Computed values

cobalt nickel zinc carbide Co4Ni2Zn2C in P4/mmm, #123 by optPBE-vdW (remark: doubtful: it includes the strain energy of another functional's geometry) → excess enthalpy over a mechanical mixture of P4/mmm Ni6Zn2C and P4/mmm Co6Zn2C 12.02 meV per atom